Simulation summary

[r2SCAN+rVV10] As4O4Cl4 [I-4, no. 82]: field gradient Vzz at As = -24.65 10²¹ V/m², asymmetry η of the gradient at As = 0.13, quadrupole resonance frequency of ⁷⁵As = 93.0 MHz, quadrupole coupling of ⁷⁵As = 185.4 MHz
[r2SCAN+rVV10] As2O3Te2Cl8 [I-4, no. 82]: field gradient Vzz at As = -29.44 10²¹ V/m², asymmetry η of the gradient at As = 0.03, quadrupole resonance frequency of ⁷⁵As = 110.7 MHz, quadrupole coupling of ⁷⁵As = 221.4 MHz